ferroelectric orthorhombic HfO2, complex of Y on the Hf site and Zr on the Hf site, charge 0, spin 1/2, about C1 symmetry, nucleus: Zr with 7 O at 2.04 to 2.25 Å, part of the defect, 4.38 Å from the atom with the most spin by DD-PBE0 on HSE06 geometries (remark: the electron may be partly the host's own) -> net spin within the atom's Voronoi cell 0.000 electrons
4H-SiC (P63mc), Ru on Si's site, 4H polytype, charge -1, spin 1/2, on the hexagonal site of Si, about Cs symmetry, nucleus: Ru with 4 C at 2.00 to 2.07 Å, part of the defect and with the most spin by PBEsol on HSE06 geometries -> net spin within the atom's Voronoi cell 0.342 electrons